Ti5Si3 [P63/mcm], Au migration by the interstitial mechanism by DFT (r2SCAN) => magnetic moment of Au at the transition state 0.0 μ_B, saddle-point relaxation volume 21.5 Å3, shortest Au–Ti separation in the transition-state geometry 2.42 Å, shortest Au–Si separation in the transition-state geometry 2.79 Å